Q: What does r²SCAN give for a Si dangling bond (backed by three O) with added Cl near the interface of SiO2 on Si(110) (4.3 Å into the amorphous SiO2 from interface 2) (remark: one site in one model; shallow levels aren't counted; a lower structure may be missing)?
A: The stable charge state throughout the Si band gap is 0.00 e.